Computed values

PET-OMAD-S (machine-learned potential) gives AlSiCN in P3m1 a cell volume per atom of 10 A^3/atom. PET-OMat-S+D3(BJ) (machine-learned potential) gives ordered Zn0.75Hg0.25Se in Cm, monoclinic a cell volume per atom of 24 A^3/atom.